First-principles data

Q: What does rev-vdW-DF2 give for H2 adsorbed on Si-terminated CoSi2(111) precovered with 2.0 Co(Cp) per nm² (1.49 nm² cell)?
A: The internal H-H bond length of the adsorbate is 0.76 angstrom.

Q: What does rev-vdW-DF2 give for H$_{2}$ adsorbed on the Ir(111) surface with 1.9 preadsorbed acetylacetonate ligands per nm² (1.61 nm² cell, acac: acetylacetonate) (remark: an adsorbed state may be short-lived)?
A: The internal H-H bond length of the adsorbate is 0.76 angstrom.

Task: estimate the rev-vdW-DF2 result for H$_{2}$* on Al/Ni-terminated NiAl(110) precovered with 7.5 Al(CH$_{3}$)/nm² (slab cell with a surface area of 0.94 nm²).
Answer: internal H-H bond length of the adsorbate 0.75 angstrom

Task: estimate the rev-vdW-DF2 result for H$_{2}$ on Si-terminated tetragonal MoSi$_{2}$(112) in the presence of preadsorbed fluorine (16.9 × 10¹⁴ atoms/cm²) (slab cell with a surface area of 1.24 nm²) (remark: the surface itself rearranges; may include a further rebuilding of the surface).
Answer: internal H-H bond length of the adsorbate 0.75 angstrom

Task: estimate the rev-vdW-DF2 result for H$_{2}$ on Ru(0001) with 5.9 preadsorbed C$_{2}$H$_{5}$ per nm² (slab cell with a surface area of 1.02 nm²) (remark: a stray imaginary mode, so a lower structure may lie near; an adsorbed state may be short-lived).
Answer: internal H-H bond length of the adsorbate 0.75 angstrom

Q: What does rev-vdW-DF2 give for adsorbed H$_{2}$ on the Si-terminated (111) surface of C54-phase TiSi$_{2}$ at a preadsorbed Si coverage of 8.8 atoms nm⁻² (slab cell with a surface area of 1.36 nm²)?
A: The internal H-H bond length of the adsorbate is 0.75 angstrom.